single adatom of Ru on the Cu(111) substrate capped with one pseudomorphic Ni layer by GGA-PBEsol (remark: the added element's arrangement is assumed) -> dTS(ad–Ni), shortest, lowest-barrier hop 2.24 angstrom, hTS of the easiest hop (zero at the clean surface's outermost atom) 1.63 angstrom, q_Bader at the saddle point of the easiest hop 0.07 e, magnitude of the Hirshfeld atomic spin population N↑ − N↓ of the adatom at the easiest hop's saddle point 2.27 μ_B
single Mn adatom on the Ni(111) surface by RPBE -> nearest Ni neighbor distance at the minimum-energy binding site 2.41 angstrom, adsorption height at the most stable site, measured from the clean surface's topmost atom 1.90 angstrom, Bader charge at the most stable site 0.52 e, adatom spin moment magnitude (Hirshfeld) at the preferred adsorption site 4.38 μ_B, ΔE(hcp − fcc) -0.025 eV